Simulation summary

Task: estimate the r2SCAN with HSE06 band edges result for TiGe2 on AlGaAs2(001) (remark: this method failed a lab check: a barrier's change between two contacts on one III–V crystal; this method failed a lab check: a barrier's change between two nitrides or other such compounds on Si or Ge).
Answer: Schottky barrier Φ$_n$ 0.81 eV and Schottky barrier Φ$_p$ 0.93 eV

Q: What does r2SCAN with HSE06 band edges give for In on CdS(0001) (remark: this method failed a lab check: a barrier's change between two contacts on one III–V crystal; this method failed a lab check: a barrier's change between two nitrides or other such compounds on Si or Ge)?
A: The Schottky barrier Φ$_n$ is 0.11 eV and the Schottky barrier Φ$_p$ is 2.06 eV.

Task: estimate the HSE06 result for Y$_3$Si$_5$(0001)/Si(111) interface with S substituted for Si (1.3×10¹⁴ per cm²) (remark: a lone dopant may differ; an idealized interface; the same calculation in r2SCAN failed its lab check).
Answer: n-type Schottky barrier Φ$_{Bn}$ 0.16 eV and Schottky barrier height to p-type material, φ$_{Bp}$ 0.99 eV

Task: estimate the r2SCAN+rVV10 with HSE06 band edges result for TiO$_2$(101) (I4$_1$/amd) contacted by Ti$_3$InN(110) (remark: this method failed a lab check: a barrier's change between two metals on one substrate).
Answer: Schottky barrier Φ$_n$ 0.13 eV and Schottky barrier Φ$_p$ 3.47 eV

Q: What does r2SCAN+rVV10 with HSE06 band edges give for As$_2$Te$_3$(001) contacted by Pt$_2$Si(101) (remark: this method failed a lab check: a barrier's change between two metals on one substrate)?
A: The Schottky barrier Φ$_n$ is 0.20 eV and the Schottky barrier Φ$_p$ is 0.47 eV.

Task: estimate the r2SCAN+rVV10 with HSE06 band edges result for tetragonal PbTiO$_3$(100) contacted by Zr$_3$AlN(001) (remark: this method failed a lab check: a barrier's change between two metals on one substrate).
Answer: Schottky barrier Φ$_n$ 0.32 eV and Schottky barrier Φ$_p$ 2.53 eV

Task: estimate the r2SCAN with HSE06 band edges result for YCu2 on Si(001) (remark: this method failed its lab check).
Answer: Schottky barrier Φ$_n$ 0.17 eV and Schottky barrier Φ$_p$ 0.95 eV

Q: What does r2SCAN+rVV10 with HSE06 band edges give for ThOSe(001) contacted by Y$_3$Ge$_5$(001) (remark: this method failed a lab check: a barrier's change between two metals on one substrate)?
A: The Schottky barrier Φ$_n$ is -0.10 eV and the Schottky barrier Φ$_p$ is 1.41 eV.

Task: estimate the r2SCAN+rVV10 with HSE06 band edges result for single-layer ZrSe$_2$ in contact with Zn(10-10) (remark: this method failed a lab check: a barrier's change between two contacts, against spectra).
Answer: Schottky barrier Φ$_n$ 0.264 eV and Schottky barrier Φ$_p$ 0.778 eV

Task: estimate the r2SCAN with HSE06 band edges result for TiNi$_3$ on Ge(111) (remark: this method failed its lab check).
Answer: Schottky barrier Φ$_n$ 0.59 eV and Schottky barrier Φ$_p$ 0.07 eV

Task: estimate the r2SCAN with HSE06 band edges result for Ca on CdZnTe$_2$(110) (remark: this method failed a lab check: a barrier's change between two contacts on one III–V crystal; this method failed a lab check: a barrier's change between two nitrides or other such compounds on Si or Ge).
Answer: Schottky barrier Φ$_n$ 0.11 eV and Schottky barrier Φ$_p$ 1.36 eV

Q: What does r2SCAN+rVV10 with HSE06 band edges give for SnO$_2$(101) contacted by PtGe(011) (remark: this method failed a lab check: a barrier's change between two metals on one substrate)?
A: The Schottky barrier Φ$_n$ is -0.09 eV and the Schottky barrier Φ$_p$ is 2.94 eV.

Task: estimate the r2SCAN+rVV10 with HSE06 band edges result for CuAu(101) on top of LiTaO$_3$(10−10) (lithium niobate type).
Answer: Schottky barrier Φ$_n$ 1.69 eV

Q: What does r2SCAN+rVV10 with HSE06 band edges give for single-layer ZrS$_3$ in contact with Y(0001) (remark: the sheet didn't stay whole; this method failed a lab check: a barrier's change between two contacts, against spectra)?
A: The Schottky barrier Φ$_n$ is 0.003 eV and the Schottky barrier Φ$_p$ is 2.02 eV.

Task: estimate the r2SCAN with HSE06 band edges result for Ti$_2$Ga$_3$ on ZnTe(001) (remark: this method failed its lab check).
Answer: Schottky barrier Φ$_n$ 1.45 eV and Schottky barrier Φ$_p$ 0.51 eV

Q: What does r2SCAN+rVV10 with HSE06 band edges give for monolayer α-In2Se3 (tetrahedral In down) on NiSi2(111) (remark: this method failed a lab check: a barrier's change between two contacts, against spectra)?
A: The Schottky barrier Φ$_n$ is 0.558 eV and the Schottky barrier Φ$_p$ is 0.98 eV.

Task: estimate the r2SCAN with HSE06 band edges result for ZrB$_2$ on AlN(0001) (remark: this method failed its lab check).
Answer: Schottky barrier Φ$_n$ 3.50 eV and Schottky barrier Φ$_p$ 2.11 eV

Task: estimate the r2SCAN with HSE06 band edges result for Sm on 6H-SiC(0001) (remark: this method failed its lab check; 4f levels left out).
Answer: Schottky barrier Φ$_n$ 0.74 eV and Schottky barrier Φ$_p$ 2.16 eV

Q: What does r2SCAN with HSE06 band edges give for MoNi$_4$ on AlGaAs$_2$(001) (remark: this method failed its lab check)?
A: The Schottky barrier Φ$_n$ is 0.92 eV and the Schottky barrier Φ$_p$ is 0.82 eV.

Task: estimate the r2SCAN+rVV10 with HSE06 band edges result for TiS$_3$(001) contacted by Hf$_3$AlN(021) (remark: this method failed a lab check: a barrier's change between two metals on one substrate).
Answer: Schottky barrier Φ$_n$ 0.05 eV and Schottky barrier Φ$_p$ 1.04 eV

Task: estimate the r2SCAN+rVV10 with HSE06 band edges result for hexagonal MoS$_2$(0001) contacted by MoN(11-20) (remark: this method failed a lab check: a barrier's change between two metals on one substrate).
Answer: Schottky barrier Φ$_n$ 0.45 eV and Schottky barrier Φ$_p$ 1.00 eV

Task: estimate the r2SCAN+rVV10 with HSE06 band edges result for Cu$_3$NbS$_4$(100) contacted by LaSn$_3$(100) (remark: this method failed a lab check: a barrier's change between two metals on one substrate).
Answer: Schottky barrier Φ$_n$ 0.44 eV and Schottky barrier Φ$_p$ 2.14 eV

Task: estimate the r2SCAN+rVV10 with HSE06 band edges result for tetragonal PbTiO$_3$(100) contacted by Hf$_5$Te$_4$(100) (remark: this method failed a lab check: a barrier's change between two metals on one substrate).
Answer: Schottky barrier Φ$_n$ 0.33 eV and Schottky barrier Φ$_p$ 2.53 eV

Q: What does r2SCAN+rVV10 with HSE06 band edges give for single-layer MoS$_2$ in contact with Rh(110) (remark: this method failed a lab check: a barrier's change between two contacts, against spectra)?
A: The Schottky barrier Φ$_n$ is 0.833 eV and the Schottky barrier Φ$_p$ is 1.244 eV.

Q: What does r2SCAN with HSE06 band edges give for Nb on CdTe(001) (remark: this method failed a lab check: a barrier's change between two contacts on one III–V crystal; this method failed a lab check: a barrier's change between two nitrides or other such compounds on Si or Ge)?
A: The Schottky barrier Φ$_n$ is 0.45 eV and the Schottky barrier Φ$_p$ is 0.79 eV.

Q: What does r2SCAN with HSE06 band edges give for Ho on 4H-SiC(000-1) (remark: this method failed its lab check; 4f levels left out)?
A: The Schottky barrier Φ$_n$ is 2.19 eV and the Schottky barrier Φ$_p$ is 0.94 eV.

Q: What does r2SCAN+rVV10 with HSE06 band edges give for CuInSe$_2$(101) contacted by Zr(0001) (remark: this method failed a lab check: a barrier's change between two metals on one substrate)?
A: The Schottky barrier Φ$_n$ is 0.27 eV and the Schottky barrier Φ$_p$ is 0.48 eV.

Q: What does r2SCAN with HSE06 band edges give for Cu$_2$As on GaN(0001) (remark: this method failed its lab check)?
A: The Schottky barrier Φ$_n$ is 0.82 eV and the Schottky barrier Φ$_p$ is 2.33 eV.

Q: What does r2SCAN with HSE06 band edges give for TiSi$_2$ on Si(001), with Zr segregation (remark: this method failed its lab check)?
A: The Schottky barrier Φ$_n$ is 0.43 eV and the Schottky barrier Φ$_p$ is 0.69 eV.

Task: estimate the r2SCAN+rVV10 with HSE06 band edges result for Cu$_2$GeSe$_3$(010) contacted by InTe(110) (remark: this method failed a lab check: a barrier's change between two metals on one substrate).
Answer: Schottky barrier Φ$_n$ 0.06 eV and Schottky barrier Φ$_p$ 0.43 eV

Task: estimate the r2SCAN+rVV10 with HSE06 band edges result for Rb$_2$PbCl$_6$(111) contacted by PtCoO$_2$(0001) (remark: this method failed a lab check: a barrier's change between two metals on one substrate).
Answer: Schottky barrier Φ$_n$ -0.16 eV and Schottky barrier Φ$_p$ 2.44 eV

Q: What does r2SCAN with HSE06 band edges give for CoAs on 6H-SiC(0001) (remark: this method failed its lab check)?
A: The Schottky barrier Φ$_n$ is 1.29 eV and the Schottky barrier Φ$_p$ is 1.62 eV.